- tetragonal HgZn4S5 in I-4m2: Stillinger-Weber (force field) polycrystalline shear modulus in the Voigt-Reuss-Hill approximation 20.71 GPa, isotropic Young's modulus in the Voigt–Reuss–Hill (VRH) scheme 56.88 GPa, elastic stiffness constant C11 104.0 GPa, elastic stiffness constant C12 55.29 GPa, elastic stiffness constant C13 62.92 GPa, elastic stiffness constant C33 102.2 GPa
- monoclinic TaTi3Ge4Si4 in C2: PET-OMat-S (machine-learned potential) polycrystalline shear modulus in the Voigt-Reuss-Hill approximation 95.12 GPa, isotropic Young's modulus in the Voigt–Reuss–Hill (VRH) scheme 231.0 GPa, VRH Poisson's ratio 0.214, longitudinal sound velocity v_l (polycrystalline) 6.295 km/s, transverse sound velocity v_t of the polycrystalline aggregate 3.797 km/s, Θ_D (elastic) 503.9 K
- tetragonal TiWCu2 in P4/mmm: MACE-MPA-0 (machine-learned potential) polycrystalline shear modulus in the Voigt-Reuss-Hill approximation 56.87 GPa, isotropic Young's modulus in the Voigt–Reuss–Hill (VRH) scheme 151.6 GPa, elastic stiffness constant C11 254.6 GPa, elastic stiffness constant C12 127.1 GPa, elastic stiffness constant C13 120.2 GPa, elastic stiffness constant C33 159.7 GPa
- trigonal Ga2AlP2As in P3m1: GFN1-xTB (tight binding) polycrystalline shear modulus in the Voigt-Reuss-Hill approximation 35.16 GPa, isotropic Young's modulus in the Voigt–Reuss–Hill (VRH) scheme 89.46 GPa, elastic stiffness constant C11 120.4 GPa, elastic stiffness constant C12 43.76 GPa, elastic stiffness constant C13 34.27 GPa, elastic stiffness constant C33 124.0 GPa
- In3PAsSb in P3m1: DFT (PBEsol) polycrystalline shear modulus in the Voigt-Reuss-Hill approximation 24.00 GPa, isotropic Young's modulus in the Voigt–Reuss–Hill (VRH) scheme 62.51 GPa, elastic stiffness constant C11 87.95 GPa, elastic stiffness constant C12 37.33 GPa, elastic stiffness constant C13 30.88 GPa, elastic stiffness constant C33 99.61 GPa
- orthorhombic PbSi3CGe3 in Pmm2: GFN1-xTB (tight binding) polycrystalline shear modulus in the Voigt-Reuss-Hill approximation 37.95 GPa, isotropic Young's modulus in the Voigt–Reuss–Hill (VRH) scheme 98.62 GPa
- tetragonal Ta2CuNiAl8 in P4/mmm: SevenNet-l3i5 (machine-learned potential) polycrystalline shear modulus in the Voigt-Reuss-Hill approximation 47.04 GPa, isotropic Young's modulus in the Voigt–Reuss–Hill (VRH) scheme 124.7 GPa, elastic stiffness constant C11 139.1 GPa, elastic stiffness constant C12 106.3 GPa, elastic stiffness constant C13 94.56 GPa, elastic stiffness constant C33 222.2 GPa
- trigonal Ga2AlAs2Sb in P3m1: PET-MAD-S 1.6 (machine-learned potential) polycrystalline shear modulus in the Voigt-Reuss-Hill approximation 36.79 GPa, isotropic Young's modulus in the Voigt–Reuss–Hill (VRH) scheme 91.75 GPa, elastic stiffness constant C11 114.2 GPa, elastic stiffness constant C12 35.70 GPa, elastic stiffness constant C13 29.54 GPa, elastic stiffness constant C33 126.2 GPa